We ran DFT (PBEsol) on ZnCd$_{3}$SeS$_{2}$Te (space group Cm) and found that its energy of formation is -0.53 eV per atom.
When SrPt$_{2}$Ag$_{3}$ (space group P6/mmm) is calculated with BEEF-vdW, the bulk modulus is 80 GPa.
When Au$_{2}$In$_{2}$TeSe$_{3}$ (space group C2) is calculated with LAK (remark: doubtful: it includes the strain energy of another functional's geometry), the energy of formation is -0.44 eV per atom.
We ran DFT (r2SCAN) on MgHgZn2Se4 (space group P3m1) (on the lattice of MgHgZn2S4) and found that its calculated smallest direct gap is 1.283 eV.
We ran revTPSS on ZrRuRh$_{2}$B (space group P4/mmm) and found that its volume is 13.8 Å³ per atom.
We ran DFT (PBEsol) on Al$_{3}$AsSb$_{2}$ (space group I-4m2) and found that its calculated band gap is 0.87 eV.
When YScCuAg (space group F-43m) is calculated with optB88-vdW, the density of states within about 0.2 eV of the Fermi level is 0.691 states/eV per atom and the mean Fermi velocity is 4.396 10⁵ m/s.
We ran SevenNet-0 (machine-learned potential) on BaBr₆Ir (space group R3̄m, no. 166) (remark: doubtful: it relaxed to a cell whose proportions differ from the given one's by over 8%) and found that its lowest optical phonon at the zone centre (negative if imaginary) is 14.22 cm⁻¹.
When Na2SrGeCl6 (space group R3) (on the lattice of Ag2SrGeCl6) is calculated with evGW0@PBEsol, the calculated band gap is 6.25 eV.
We ran TM on A15 Mo$_{3}$Sn (-3% biaxial strain in (001), no Poisson relaxation) and found that its density of states within about 0.2 eV of the Fermi level is 0.560 states/eV per atom.
We ran DFT (r2SCAN) on Hf$_{3}$VC$_{2}$N$_{2}$ (space group P4mm) and found that its volume is 11.6 Å³ per atom.
We ran hybrid DFT (HSE06) on TaWGe$_{2}$Si$_{2}$ (space group C2/m) and found that its calculated band gap is 0.00 eV.